{"formula": "monoclinic HfO₂ with a fluorinated (001) face carrying bridging fluorine at an areal density of 7.6 nm⁻²", "case": "Cl atom (in Cl3Si; bonded to Si; one of 2 alike) of reacted SiCl4 (split into Cl3Si (on Hf and O) and Cl (on Hf)), θ = 0.95 nm⁻²", "xc": "r2SCAN ΔSCF on r2SCAN+rVV10 geometries", "remark": "not checked against measurements; one of several forms of this termination; the surface is metastable, as it has a lower form; other products may be lower", "Cl 2p3/2 binding energy shift relative to Cl bonded to Si in gas-phase SiCl₄ [eV]": -1.10, "initial-state contribution to the Cl 2p3/2 core-level shift relative to Cl bonded to Si in gas-phase SiCl₄ [eV]": -0.06, "final-state component ΔE_final of the Cl 2p3/2 shift from Cl bonded to Si in SiCl₄ gas [eV]": -1.04}